formula, symmetry, functional, result
BaZr(IO3)6, "P-1, triclinic", r2SCAN, quadrupole coupling size (Zr) 9.15 MHz; highest NQR line (Zr) 2.46 MHz
Rb2CuClF3, "Aea2, orthorhombic", r2SCAN, effective density of valence states at 300 K 1.1e+21 per cm³; distance to the next valence band of its spin 0.00 eV; distance to the valence top of the other spin 0.02 eV